First-principles data

compound, symmetry, functional, result
TlMo(AsO4)2, P-1, r2SCAN+U shifted to the HSE06 gap, n(589 nm) at 38° from the a axis 2.03; index of refraction at 589 nm along a principal axis tilted 40° from b 2.13; index of refraction at 589 nm along a principal axis tilted 52° from b 2.25
C13H20BrNO2, P-1, r2SCAN+rVV10 shifted to the HSE06 gap, index of refraction at 589 nm for light polarized almost perpendicular to the ac-plane 1.59; 589 nm refractive index for polarization 43° off the c-axis 1.75; n(589 nm) at 33° from the a axis 1.83
KLu5S8 (potassium lutetium sulfide), C2/m, r2SCAN+rVV10 shifted to the HSE06 gap, 589 nm refractive index for polarization 13° off the c-axis 2.36; n(589 nm) at 27° from the a axis 2.43; real part of the refractive index for E ∥ b at 589 nm 2.47
Rb2AgF5 (rubidium silver fluoride), P4/mmm, r2SCAN shifted to the HSE06 gap, real part of the refractive index at 589 nm with the electric field perpendicular to c 1.67; c-axis refractive index at 589 nm 2.87
Ba6Sb3As, P21/c, r2SCAN+rVV10 shifted to the HSE06 gap, "index of refraction along a at a wavelength of 589 nm 3.72; RI (λ = 589 nm, ⊥ ab plane) 3.86; real part of the refractive index for E ∥ b at 589 nm 3.97"
C13H8Cl2N6O2, P-1, r2SCAN+rVV10 shifted to the HSE06 gap, index of refraction at 589 nm along a principal axis tilted 23° from b 1.60; 589 nm refractive index for polarization 7° off the c-axis 2.16; n(589 nm) at 27° from the a axis 2.20
Li3Ru2O6 (lithium ruthenium oxide), C2/m, r2SCAN shifted to the HSE06 gap, n(589 nm) at 36° from the a axis 0.14; 589 nm index of refraction with vibration direction nearly normal to (001) 2.51; index of refraction at 589 nm along a principal axis tilted 36° from b 3.89
C13H14N6O2, P-1, r2SCAN+rVV10 shifted to the HSE06 gap, 589 nm refractive index for polarization 39° off the c-axis 1.67; n(589 nm) at 24° from the a axis 1.76; index of refraction at 589 nm along a principal axis tilted 35° from b 1.91
natisite-type Li2TiGeO5, -, r2SCAN shifted to the HSE06 gap, real part of the refractive index at 589 nm with the electric field perpendicular to c 1.83; c-axis refractive index at 589 nm 1.91
Na3AlS3, P21/c, r2SCAN shifted to the HSE06 gap, n(589 nm) at 36° from the a axis 1.95; 589 nm refractive index for polarization 45° off the c-axis 1.99; real part of the refractive index for E ∥ b at 589 nm 1.99
AuV2S4 (gold vanadium sulfide), Imm2, r2SCAN shifted to the HSE06 gap, index of refraction along a at a wavelength of 589 nm 3.01; real part of the refractive index for E ∥ b at 589 nm 3.35; c-axis refractive index at 589 nm 3.18
Sr2GdWO6, C2/m, r2SCAN+U shifted to the HSE06 gap, n(589 nm) at 9° from the a axis 2.19; index of refraction at 589 nm along a principal axis tilted 17° from b 2.24; 589 nm refractive index for polarization 32° off the c-axis 2.27
C4H4ClN3, Cmce, r2SCAN+rVV10 shifted to the HSE06 gap, index of refraction along a at a wavelength of 589 nm 1.89; real part of the refractive index for E ∥ b at 589 nm 1.94; c-axis refractive index at 589 nm 1.81
FeSn(BO3)2, P-1, r2SCAN+U shifted to the HSE06 gap, "RI (λ = 589 nm, ⊥ ab plane) 1.80; index of refraction at 589 nm along a principal axis tilted 28° from b 1.89; index of refraction along a at a wavelength of 589 nm 1.90"
RbCr5O8 (rubidium chromium oxide), C2/m, r2SCAN+U shifted to the HSE06 gap, n(589 nm) at 27° from the a axis 2.09; 589 nm refractive index for polarization 43° off the c-axis 2.13; real part of the refractive index for E ∥ b at 589 nm 2.21
CsSrBrCl2, P4/mmm, r2SCAN+rVV10 shifted to the HSE06 gap, real part of the refractive index at 589 nm with the electric field perpendicular to c 1.65; c-axis refractive index at 589 nm 1.66
ScZr3F15 (scandium zirconium fluoride), R-3c, r2SCAN shifted to the HSE06 gap, real part of the refractive index at 589 nm with the electric field perpendicular to c 1.59; c-axis refractive index at 589 nm 1.60
Ce(SO4)(OH), P21/c, r2SCAN+U shifted to the HSE06 gap, 589 nm refractive index for polarization 24° off the c-axis 1.69; n(589 nm) at 45° from the a axis 1.70; real part of the refractive index for E ∥ b at 589 nm 1.70
AgAlSiSe4, I-4, r2SCAN+rVV10 shifted to the HSE06 gap, real part of the refractive index at 589 nm with the electric field perpendicular to c 2.61; c-axis refractive index at 589 nm 2.56
MgZrPt2Sb2, I-42d, r2SCAN shifted to the HSE06 gap, real part of the refractive index at 589 nm with the electric field perpendicular to c 4.89; c-axis refractive index at 589 nm 4.87
Y2Se3 (yttrium(III) selenide), P21/m, r2SCAN+rVV10 shifted to the HSE06 gap, 589 nm refractive index for polarization 35° off the c-axis 2.61; n(589 nm) at 45° from the a axis 2.72; real part of the refractive index for E ∥ b at 589 nm 2.77
Rb2Hg(HF2)F4, C2/m, r2SCAN shifted to the HSE06 gap, index of refraction along a at a wavelength of 589 nm 1.48; index of refraction at 589 nm along a principal axis tilted 20° from b 1.73; 589 nm refractive index for polarization 39° off the c-axis 1.75
C6H4BO2Br, C2/c, r2SCAN+rVV10 shifted to the HSE06 gap, 589 nm index of refraction with vibration direction nearly normal to (001) 1.55; n(589 nm) at 6° from the a axis 1.86; real part of the refractive index for E ∥ b at 589 nm 2.02
C2H4Cl2, Pnma, r2SCAN+rVV10 shifted to the HSE06 gap, index of refraction along a at a wavelength of 589 nm 1.58; real part of the refractive index for E ∥ b at 589 nm 1.74; c-axis refractive index at 589 nm 1.64
LaY3(BO3)4, R32, r2SCAN shifted to the HSE06 gap, real part of the refractive index at 589 nm with the electric field perpendicular to c 1.75; c-axis refractive index at 589 nm 1.70
LaOS, I4/mmm, r2SCAN shifted to the HSE06 gap, real part of the refractive index at 589 nm with the electric field perpendicular to c 2.18; c-axis refractive index at 589 nm 2.36
CdIn2Cl4 (cadmium indium chloride), Pbam, r2SCAN+rVV10 shifted to the HSE06 gap, index of refraction along a at a wavelength of 589 nm 2.25; real part of the refractive index for E ∥ b at 589 nm 2.25; c-axis refractive index at 589 nm 2.41
KSmP2S6, P21, r2SCAN shifted to the HSE06 gap, real part of the refractive index for E ∥ b at 589 nm 2.32; 589 nm refractive index for polarization 42° off the c-axis 2.35; n(589 nm) at 45° from the a axis 2.39
CsRbAuI (cesium rubidium gold iodide), R3m, r2SCAN+rVV10 shifted to the HSE06 gap, real part of the refractive index at 589 nm with the electric field perpendicular to c 2.00; c-axis refractive index at 589 nm 2.02
CuZn2WO6, P1, r2SCAN shifted to the HSE06 gap, n(589 nm) at 55° from the a axis 2.14; index of refraction at 589 nm along a principal axis tilted 9° from b 2.30; n(589 nm) at 35° from the a axis 2.37
C6H5ClN6, Pc, r2SCAN+rVV10 shifted to the HSE06 gap, n(589 nm) at 19° from the a axis 1.67; real part of the refractive index for E ∥ b at 589 nm 1.87; 589 nm refractive index for polarization 20° off the c-axis 2.00
Bi2NiInO6 (bismuth nickel indium oxide), Pc, r2SCAN+U shifted to the HSE06 gap, refractive index n for 589 nm light polarised nearly normal to the b–c plane 2.16; 589 nm refractive index for polarization 5° off the c-axis 2.22; real part of the refractive index for E ∥ b at 589 nm 2.29